Computed values

According to PBEsol on HSE06 geometries, the Ti–Zr complex (Ti_{Hf}–Zr_{Hf}) in HfO2 [Pca2_1, no. 29] (charge +1, spin 1/2, about C1 symmetry, nucleus: Hf with 7 O at 2.09 to 2.23 Å, 2.14 Å from the atom with the most spin) (remark: a lower, rearranged state exists; the electron may be partly the host's own) has an atomic spin population (Voronoi partitioning) of -0.007 electrons.